Calculated properties

Fe15Ni in Pm-3m was studied in r2SCAN + spin-orbit coupling, where its net spin magnetization equals 2.53 T.
Within r2SCAN + spin-orbit coupling, cubic NiCd in Fd3̄m is found to have a net spin magnetization of 0.20 T.
Within r2SCAN + spin-orbit coupling, cubic TiFeRuIr in F4̄3m is found to have a net spin magnetization of 0.99 T.
Within r2SCAN + spin-orbit coupling, cubic Fe₃Co₅ in Im3̄m is found to have a net spin magnetization of 2.35 T.
Within r2SCAN + spin-orbit coupling, tetragonal Fe₄Rh₃ in I4/mmm is found to have a net spin magnetization of 1.91 T.
cubic Fr₂KGdCl₆ in Fm3̄m was studied in r2SCAN + spin-orbit coupling, where its net spin magnetization equals 0.23 T.
Within r2SCAN + spin-orbit coupling, rhombohedral Y₃Co₇Zn₂ in R3̄m is found to have a net spin magnetization of 0.57 T.
tetragonal Ag₅ZnF₈ in I4̄ was studied in r2SCAN + spin-orbit coupling, where its net spin magnetization equals 0.06 T.
hexagonal Sc₂Fe₃Cu in P6₃/mmc was studied in r2SCAN + spin-orbit coupling, where its net spin magnetization equals 0.74 T.
tetragonal CoNiCu in P4/nmm was studied in r2SCAN + spin-orbit coupling, where its net spin magnetization equals 0.87 T.
cubic V₃Fe₅ in Im3̄m was studied in r2SCAN + spin-orbit coupling, where its net spin magnetization equals 0.78 T.
Ti5CrFe4 in P4/mmm was studied in r2SCAN + spin-orbit coupling, where its net spin magnetization equals 0.13 T.
tetragonal Sc₂FePd in P4/mmm was studied in r2SCAN + spin-orbit coupling, where its net spin magnetization equals 0.19 T.
rhombohedral Ni₃Mn₃S₈ in R3̄m was studied in r2SCAN + spin-orbit coupling, where its net spin magnetization equals 0.37 T.
Within r2SCAN + spin-orbit coupling, cubic Fr₂NaRuF₆ in Fm3̄m is found to have a net spin magnetization of 0.07 T.
MnO2 in Fd-3m was studied in r2SCAN + spin-orbit coupling, where its net spin magnetization equals 1.06 T.
Within r2SCAN + spin-orbit coupling, elpasolite Rb₂KCrF₆ is found to have a net spin magnetization of 0.20 T.
In the lab, Ti3Co20B6 (phase not stated) shows a saturation moment per atom of 0.469 μB (4.2 K, at 1.8 T). Within r2SCAN + spin-orbit coupling, cubic Ti₃Co₂₀B₆ in Fm3̄m is found to have a net spin magnetization of 0.96 T.
cubic Co₅PdSe₈ in F4̄3m was studied in r2SCAN + spin-orbit coupling, where its net spin magnetization equals 0.06 T.
tetragonal TiMnGa₂ in P4/mmm was studied in r2SCAN + spin-orbit coupling, where its net spin magnetization equals 0.63 T.
cubic Rb₂GeVF₆ in Fm3̄m was studied in r2SCAN + spin-orbit coupling, where its net spin magnetization equals 0.22 T.
Within r2SCAN + spin-orbit coupling, cubic NiV₅S₈ in F4̄3m is found to have a net spin magnetization of 0.43 T.
As measured, FePd (L1_0, P4/mmm) has a saturation magnetisation of 1.382 T (298 K). tetragonal FePd in P4/nmm was studied in r2SCAN + spin-orbit coupling, where its net spin magnetization equals 1.45 T.
orthorhombic Mn₅CuAl₆ in Cmmm was studied in r2SCAN + spin-orbit coupling, where its net spin magnetization equals 0.20 T.